First-principles data

With PET-OMat-S (machine-learned potential), we obtain for Co substituting for Cu in Y4RuCu2Zn (space group R-3m) (1 in 8) a substitutional energy of 0.31 eV. Calculations on Au_{Zn} (site 1 of 2) in Mg1 Te3 Zn2 (space group P2₁) (1 out of 8) with DFT-r2SCAN yield a substitutional energy of 1.72 eV. Calculations on Si_{Al} in Al2 O9 Sr3 Ta1 (space group P3̄m1) (1 out of 6) with DFT-r2SCAN (remark: doubtful) yield a substitutional energy of -1.04 eV. With r²SCAN+D3(BJ)+SOC, we obtain for Bi_{Se} (site 1 of 4) in S2 Se4 Sn2 Ti1 (space group Cm) (1 out of 12) (remark: doubtful: it includes the strain energy of another functional's geometry) a substitutional energy of 1.13 eV. Calculations on F substituting for O in Ca4OCl6 (space group P63mc) (1 in 4) with DFT-r2SCAN yield a substitutional energy of 2.03 eV. Calculations on Ca substituting for Sc (site 2 of 2) in YSc4In3N8 (space group P2/m) (1 in 12) with BEEF-vdW (remark: doubtful: it includes the strain energy of another functional's geometry) yield a substitutional energy of 2.67 eV. Calculations on Zn_{Mg} in Mg1 Pb2 S4 Sn1 (space group P1̄) (1 out of 4) with PET-MAD-S 1.6 (machine-learned potential) (remark: doubtful: the cells may differ in a second way, such as a distortion that only some of them made, so their differences needn't come from the stated change) yield a substitutional energy of 1.71 eV. Calculations on Gd_{Nb} in 2H-NbS₂ (space group P6₃/mmc) (1 out of 8) with rVV10 yield a substitutional energy of 0.04 eV.